formula, case, theory, remark, result
the aqueous cleavage of the Si-N bond of Si(NH2)F2-NHSiH3 (a cluster model of silicon nitride) by F⁻ with NH4⁺, "3 further explicit waters, etchant at 1 mol/L, its parts already together, associative path", ωB97M-V/SMD//B3LYP-D4, this method missed its lab check; the vibrations don't confirm a saddle, electronic energy of the first transition state relative to the separated reactants (Si-F forms) -27.7 kJ/mol
aqueous Ge–N bond cleavage by H2O2 (O–O bond intact) in the GeF3-NH2 cluster model of an oxidized germanium nitride surface, "extra explicit waters: 3, etchant: 1 M, mechanism: associative", ωB97M-V/SMD//B3LYP-D4, "this method missed its lab check; no saddle was found, so a constrained structure stands in for it", electronic energy of the first transition state relative to the separated reactants (Ge-O forms) -23.6 kJ/mol
"aqueous F⁻/NH4⁺ cleavage of the Ge–Ge bond in Ge(GeH3)2(OH)–GeH3, a cluster model for germanium", "adduct-free direct pathway, 1 M etchant as a preformed complex, 3 added explicit waters", ωB97M-V/SMD//B3LYP-D4, "this method missed its lab check; no saddle was found, so a constrained structure stands in for it", electronic energy of the first transition state relative to the separated reactants (Ge-F forms and Ge-Ge breaks) 52.9 kJ/mol
hydrolysis of the Ge–S bond in the GeS2 cluster model GeH2(OH)-SGeH3 by H2O in aqueous solution, "3 additional explicit water molecules, pure water, associative mechanism", ωB97M-V/SMD//B3LYP-D4, this method missed its lab check, electronic energy of the first transition state relative to the separated reactants (Ge-O forms and 2 H transfers) 45.8 kJ/mol